DFT results

| Formula | Symmetry | System | Method | Remark | Result |
|---|---|---|---|---|---|
| Sc3GaN4 | C2/m | (010) surface, 6.2 Å film | GGA-PBEsol | - | electron affinity 2.57 eV |
| monoclinic NbPt₂Se₃Te₃ | Cm | - | r2SCAN+rVV10 | - | volume 25.1 Å³ per atom |
| rhombohedral Li₂MgMnF₆ | R3 | point defect Mg_Mn⁰, calculated in a cell of 40 atoms | GGA-PBEsol | - | net spin moment of the cell 15 μB; largest spin moment on one atom 4.311 μB |
| monoclinic Mg₂Sn₃ZnO₆ | Pm | point defect v_Mg⁰ (site 1 of 2), 24-atom supercell, elemental reference states | LDA | doubtful | formation energy 6.33 eV |
| Ti3Pt2Zn | Pmma | Mg substituting for Ti (next to 6 Pt, 4 Ti and 2 Zn), 1 in 12 | GGA-PBEsol | - | density of states within about 0.4 eV of the Fermi level 0.915 states/eV per atom; net spin moment of the cell 0.000 μB; largest spin moment on one atom 0.000 μB |
| Sc2Ni2GaSi | C2/m | - | PBEsol+DMFT | - | largest lasting moment of a d shell in the paramagnet 0.057 μB; largest instantaneous moment of a d shell 1.017 μB; mass enhancement of the quasiparticles 1.107 |
| (101̄1) rhombohedral Ca₄Ga₂Al surface | R3̄m | 13.1 Å thick | HSE06 | - | work function 2.95 eV |
| monoclinic WMoS₃Se | P2/m | atomically thin sheet, 1-layer slab | LAK | doubtful | ionization potential 5.61 eV |